First-principles data

Task: estimate the r2SCAN+D4 result for Ge2As2Te5 (P-3m1).
Answer: shear modulus 27 GPa and Young's modulus 66 GPa

Task: estimate the DFT-r2SCAN result for the erbium zinc selenide Er2ZnSe4 (R-3m).
Answer: shear modulus 28 GPa and Young's modulus 72 GPa

Task: estimate the r2SCAN+D4 result for SbSiTe3 (R-3).
Answer: shear modulus 13 GPa and Young's modulus 33 GPa

Task: estimate the r2SCAN+rVV10 result for the lanthanum indium arsenide LaInAs (P4/nmm).
Answer: shear modulus 30 GPa and Young's modulus 77 GPa